polar orthorhombic (Pca21) ZrO2 with Al on 6.25% of the cation sites and H on 3.12% of the anion sites, stress-free, one quasi-random Zr30Al2O62H2 cell, lowest unconstrained path found for polarization reversal in 32 formula units by r2SCAN+rVV10 (remark: not checked against measurements) => transition-state energy for polarization switching, relative to the initial polar state 36.5 meV per formula unit
zircon-type hafnium orthosilicate, Co substitutional on Hf, charge -2, spin 3/2, about Cs symmetry, nucleus: O with 1 Si at 1.61 Å, 1 Hf at 2.16 Å and 1 Co at 2.19 Å, 2.19 Å from the atom with the most spin by DD-PBE0 on HSE06 geometries => Fermi contact hyperfine coupling a_iso of ¹⁷O -11.2 MHz, electron–nuclear dipolar coupling constant T for ¹⁷O (A∥ = A_iso + 2T) -1.65 MHz, local spin population from Voronoi analysis 0.020 electrons
indium zinc oxide (amorphous, 2 In per 1 Zn), O atom (bonded to 4 In; 3.26 Å from the defect) at interstitial H (charge -1; as H on metal; nearest metals In at 1.8 Å, In at 1.9 Å, Zn at 2.6 Å, In at 3.2 Å and Zn at 3.5 Å) by HSE06 on r2SCAN geometries (remark: such values missed their lab check; a learned potential made the glass; usually not the lowest form at this charge) => ¹⁷O QCC (C_Q) 1.63 MHz
α-cristobalite SiO2(101) surface with 4.9 single silanol groups/nm², reaction O-SiMeCl2* + NH3 → O-SiMeCl(NH2)* + HCl (co-reactant's ligand exchange; following O-H* + SiMeCl3 → O-SiMeCl2* + HCl; the grafted Si is bonded to one O of the surface), 1.63 nm² surface cell by transition-state theory on RPBE//r2SCAN+rVV10 (remark: r2SCAN+rVV10 missed its lab check on barriers) => log10 of the rate constant (s⁻¹) for reaction from the adsorbed state at 300 °C 1.4, log10 of the rate constant (s⁻¹) for reaction from the adsorbed state at 400 °C 2.8
gas-phase ion-pair formation e⁻ + Nb(O)Et3 → Nb(O)Et2⁺ + C2H5⁻ + e⁻ by PBE0-D3(BJ)//ωB97X-D3(BJ) (remark: not checked against measurements) => thermochemical threshold E_th(0 K) 9.36 eV
a-In–Ga–Zn–O with cation ratio In:Ga:Zn = 2:3:1, O atom (neighbours Ga at 1.89 Å (which has 5 O), In at 2.12 Å (5 O), In at 2.34 Å (6 O), In at 2.42 Å (4 O); 2.52 Å from the defect) at an O vacancy (charge 0; the missing O was bonded to 2 In, 1 Ga and 1 Zn; nearest metals In at 1.9 Å, Ga at 2.2 Å, Zn at 2.4 Å, In at 2.8 Å and Ga at 3.5 Å) by r2SCAN with half a core hole (remark: such values missed their lab check; a learned potential made the glass) => O K-edge absorption onset shift relative to the same atom without the defect -0.12 eV, change in oxygen K-edge X-ray absorption centroid energy from that of the same atom without the defect -0.54 eV
dissociation of adsorbed Si2H6 into adsorbed SiH3SiH2 and H on the Br-covered, Si-terminated TaSi2(10-12) surface (7.9 Br nm⁻²), 1.53 nm² surface supercell by optB88-vdW//rev-vdW-DF2 (remark: the same calculation in rev-vdW-DF2 missed its lab check on clean surfaces' barriers; the surface itself rearranges; an adsorbed state may be short-lived; the layer has a lower arrangement that the search missed; the saddle has no imaginary mode on a rigid slab; the layer rearranges into a higher form than its reference, and a lower one may exist; may include a further rebuilding of the surface; DFT didn't follow the whole path) => activation barrier for the back reaction starting from separately adsorbed products 0.49 eV
Ti replacing Co at the coincident-site interface formed by Si-terminated CoSi2(111) and Ta-terminated WC-type TaN(0001), substitutional at the most loosely packed Co site, 0.86 nm² per solute, 7:12 supercell matching, rotation 10.9°, in-plane strain in TaN of -2.2% and -2.2% by r2SCAN meta-GGA (remark: not checked against measurements; an idealized interface, with no sites tried inside the TaN) => segregation energy from its most stable form, off the lattice sites beside an empty Co site, in bulk CoSi2 (negative if bound) -0.55 eV